Formula	Symmetry	Functional	Calculated minimum direct band gap [eV]
ScInN2	P3m1	optB88-vdW	1.501